Simulation summary

| Formula | Case | Method | Remark | Result |
|---|---|---|---|---|
| MgCp2 adsorbed on Mo(110), with half a layer of O in threefold hollows (2×1) | not dissociated, surface concentration 0.89E14 cm-2 | r2SCAN+rVV10 | not checked against measurements; partly dissociated, with a bond stretched by over 18% | electronic adsorption energy ΔE$_{ads}$, exothermic negative -1.88 eV |
| SiH$_3$CH$_3$ adspecies on the Si termination of NbSi$_2$(10-12) | - | RPBE//rev-vdW-DF2 | the same calculation in rev-vdW-DF2 missed its lab check | adsorbate binding energy (negative = attractive) -0.10 eV; formation energy (gas-phase references: CH$_4$, SiH$_4$, H$_2$) 0.23 eV |
| SiCl2 adsorbed on amorphous SiO2 with 4.1 OH per nm² | coverage 0.69 per nm², intact | r2SCAN+rVV10 | this method missed its lab check; one small patch, and a learned potential made the glass; the surface is metastable, as it has a lower form; at best metastable, as a reacted form is lower in r2SCAN+rVV10 | electronic adsorption energy ΔE$_{ads}$, exothermic negative -1.04 eV |
| clean InP(110) with adsorbed SiF$_4$ | not dissociated, surface concentration 0.68E14 cm-2 | ωB97M-V//r2SCAN+rVV10 | the same calculation in r2SCAN+rVV10 missed its lab check | electronic adsorption energy ΔE$_{ads}$, exothermic negative -0.48 eV |